At the r2SCAN+rVV10 level, PuB2O6 in No. 5 shows a net magnetic moment μ of 0.22 Bohr magnetons per atom.
At the r2SCAN+rVV10 level, Cs2NaZrCl6 in No. 225 shows a net magnetic moment μ of 0.10 Bohr magnetons per atom.
At the r2SCAN level, Hf2MoSb in No. 123 shows a net magnetic moment μ of 0.07 Bohr magnetons per atom.
At the r2SCAN level, SrCaAl in No. 62 shows a net magnetic moment μ of 0.00 Bohr magnetons per atom.
According to r2SCAN, VPd4Cu in No. 47 has a net magnetic moment μ of 0.00 Bohr magnetons per atom.
According to r2SCAN+rVV10, TlUSe3 in No. 12 has a net magnetic moment μ of 0.00 Bohr magnetons per atom.
At the r2SCAN level, ScAlCr2S6 in No. 146 shows a net magnetic moment μ of 0.60 Bohr magnetons per atom.
At the r2SCAN+U level, Rb3Ba2UO6 in No. 12 shows a net magnetic moment μ of 0.08 Bohr magnetons per atom.
According to r2SCAN, Ni8CuB2 in C2/m has a net magnetic moment μ of 0.07 Bohr magnetons per atom.
At the r2SCAN+rVV10 level, La2CoSi in No. 160 shows a net magnetic moment μ of 0.00 Bohr magnetons per atom.
According to r2SCAN, SrFeCoP2 in No. 119 has a net magnetic moment μ of 0.00 Bohr magnetons per atom.
At the r2SCAN level, Ti3PdPt2In2Al in Amm2 shows a net magnetic moment μ of 0.00 Bohr magnetons per atom.
According to r2SCAN, KTl2PuF6 in C2/m has a net magnetic moment μ of 0.50 Bohr magnetons per atom.
At the r2SCAN level, Sr8Ga3N8 in C2/m shows a net magnetic moment μ of 0.04 Bohr magnetons per atom.
At the r2SCAN+U level, CrW3(PO4)6 in No. 1 shows a net magnetic moment μ of 0.00 Bohr magnetons per atom.
At the r2SCAN+U+rVV10 level, (NH4)3KCu2Cl8·4H2O in No. 81 shows a net magnetic moment μ of 0.05 Bohr magnetons per atom.